Within PET-OMAD-S (machine-learned potential), Li2MgPbSe3S (P1) is found to have a volume per atom of 25.1 Å3/atom.

Within GGA-PBEsol, ordered Ga0.5Al1.5BP3 (P3m1, no. 156) is found to have a volume per atom of 17.3 Å3/atom.